Crystal & Symmetry & Case & Functional & Result \\
\hline
Mo5VGe2 & #115 & neutral Ge-on-Mo antisite (Ge_Mo) (next to 2 V), 32-atom host supercell & optB88-vdW & density of states within about 0.4 eV of the Fermi level 0.585 states/eV per atom \\
Mo2NbTa & #35 & - & r²SCAN & volume 16.7 Å³/atom \\
Ga2Au8Sc & #12 & - & HSE06 & density of states within about 0.4 eV of the Fermi level 0.224 states/eV per atom \\
ZnSi2O5 & #63 & (001) facet, slab thickness = 9.7 Å & HSE06 & electron affinity 3.62 eV \\
Ti2WHfO8 & #65 & (100) facet, slab thickness = 9.9 Å & HISS & calculated band gap 0.00 eV \\
Zn2Au2Pd3Ni & #69 & - & SevenNet-l3i5 (machine-learned potential) & bulk modulus 152 GPa \\
SnAlRu3Y & #187 & - & EV93 & density of states within about 0.4 eV of the Fermi level 1.154 states/eV per atom \\
Sb2SeTe2 & #12 & 2D sheet, 2-layer & LAK & ionization potential 4.80 eV \\
HgCaO2 & #166 & - & HSE06 & calculated band gap 3.90 eV \\
Al4N2PAs & #156 & C on the As site (C_As), 1-in-4 replacement & OFR2 & density of states within about 0.4 eV of the Fermi level 0.098 states/eV per atom \\
WVNb & #74 & neutral vacant vanadium site (Va_V), 36-atom host supercell & r²SCAN & density of states within about 0.4 eV of the Fermi level 0.640 states/eV per atom \\
L10 NiCo & - & (110) facet, slab thickness = 5.1 Å & PBEsol & surface energy 2.84 J/m2 \\